ordered Ga0.5Al0.5As in P3m1, at 1 GPa by MS2 => hole effective mass (harmonic mean over directions) 0.200 m₀
ordered Ga0.75Al0.25P in P3m1, +2% uniaxial strain along [0001] by WC => hole effective mass (harmonic mean over directions) 0.273 m₀